Computed values

PbGe9 (lead germanide) (space group R3m) / MACE-MPA-0 (machine-learned potential) / elastic constant C44: 25.65 GPa / Poisson's ratio (Hill average): 0.292 / longitudinal speed of sound in a polycrystal: 4.251 km/s / transverse speed of sound in a polycrystal: 2.303 km/s / elastic Debye temperature: 261.8 K
La6SbAs2Te3 (space group C2/m) / SCAN (remark: doubtful: it includes the strain energy of another functional's geometry) / formation energy: -1.72 eV/atom
Sc2O3 (scandium oxide) (space group R-3) / GW (G0W0 from HSE06) / theoretical band gap: 6.98 eV; vs expt.: Sc2O3 (cubic, Ia-3): band gap 6.0 eV
Cd8S6SeTe (space group R3m), -2% strain applied along the [0001] axis / DFT-PBEsol / lowest optical phonon at the zone centre (negative if imaginary): 16.49 cm⁻¹